DFT results

Calculations on Rb₄BaAs₂ in #62 with a learned potential, harmonic, on a structure that the potential relaxed and DFT didn't yield a lowest optical phonon at Γ (negative if imaginary) by a learned potential of 15 cm⁻¹, a highest phonon at Γ without the LO shift by a learned potential of 144 cm⁻¹, a lowest phonon among the waves that double the cell (negative if imaginary) by a learned potential of -10 cm⁻¹, a most imaginary phonon (negative, or 0 if there is none) by a learned potential of -10 cm⁻¹ and a top of the phonon spectrum by a learned potential of 145 cm⁻¹. Calculations on B1 YN with r²SCAN+rVV10 yield an energy of formation of -2.04 eV per atom. Measurements on it find a formation enthalpy of -71.5 kcal/mol (fcc, 298 K). With r2SCAN, we obtain for La3Mn2Fe2Si4 in I-4m2 a volume of 19.9 Å³ per atom. With r²SCAN+rVV10, we obtain for ScC₂O₄Cl₃ in #12 a density of 2.07 g/cm³, an energy above competing phases of 76 meV/atom and a cohesive energy of 5.26 eV/atom. With r2SCAN, we obtain for LaPdAl₂ in #63 a bulk modulus of 81 GPa. With HSE06, we obtain for TlWF₇ in #143 a theoretical least direct gap of 4.73 eV. Calculations on PtPoO₄ in #18 with r²SCAN+rVV10 yield a density of 10.08 g/cm³, an energy above competing phases of 121 meV/atom and a cohesive energy of 4.12 eV/atom. With r2SCAN, we obtain for Li₃Be₂B in #166 a volume of 15.3 Å³ per atom. Calculations on CaCdB₂O₅ in #7 (gap: HSE06, wavelength: 589, thickness: 500) with r²SCAN with independent particles and HSE06's gap, at 589 nm yield a refractive index at 589 nm of 1.74 and a birefringence at 589 nm of 0.073. With PBE, we obtain for LiGaSeS in #14 an energy of formation of -0.94 eV per atom. Calculations on Eu₃Pd₄As₄ in #47 with r2SCAN (remark: the magnetic order is undecided) yield a net moment of 0.00 μB per atom. With r2SCAN, we obtain for TlGaO₂ in #19 a net moment of 0.00 μB per atom. With PBE, we obtain for Cs₄Ag₃SrF₁₂ in #204 a largest atomic moment of 0.50 μB, a magnetisation of 0.03 T and a lead of parallel spins over the best other order of -6 meV per magnetic atom. Calculations on Li3YSb2 in P-3m1 (no spin) with r2SCAN yield a bulk modulus of 47 GPa. Calculations on Ag₂GeTe₃ in #9 (gap: HSE06, wavelength: 589, thickness: 500) with an independent-particle absorption spectrum (r²SCAN+rVV10, shifted to HSE06's gap) yield a theoretical height of the onset of absorption above the band gap of 0.02 eV, a spread of the onset of absorption between polarisations of 0.08 eV, an absorption coefficient at 589 nm of 27.02 per μm, a limiting solar efficiency of a film 500 nm thick of 13.8 %, a refractive index at 589 nm of 3.04 and a birefringence at 589 nm of 0.312. With HSE06, we obtain for Ni(OH)₂ in #31 a net moment of 0.00 μB per atom. Calculations on LaAcNi2O5 in P4/mmm with r²SCAN linear response yield a magnon bandwidth by linear response of 209 meV, a Curie-Weiss temperature by linear response of -712 K and a magnon speed by linear response of 69.7 km/s. Calculations on K₄Pb₃Bi₃Se₁₀ in #12 with r²SCAN+rVV10 (remark: the magnetic order is undecided) yield a net moment of 0.04 μB per atom. Calculations on Sr2LaTa3O11 in Immm with HSE06 yield a theoretical band gap of 4.62 eV. With r2SCAN, we obtain for Rb3MnH5 in I4/mcm a density of 2.79 g/cm³, an energy above competing phases of -23 meV/atom and a cohesive energy of 2.14 eV/atom. With r2SCAN, we obtain for Ti3Rh in Pm-3n a volume of 15.7 Å³ per atom. Calculations on YScGe in P4/nmm with PBE yield a net moment of 0.00 μB per atom. With r²SCAN+rVV10, we obtain for HoTeF in #164 a density of 6.80 g/cm³ and an energy above competing phases of 510 meV/atom. Calculations on RuGa₂ in #139 with r2SCAN yield a density of 9.53 g/cm³, an energy above competing phases of 76 meV/atom, a cohesive energy of 4.35 eV/atom and a states at Fermi level of 0.11 per eV per atom.